ωB97M-V without VV10//ωB97X-D3(BJ) run on gaseous ZrCl3(SMe), name: trichloro(methanethiolato)zirconium finished: dipole moment = 2.19 D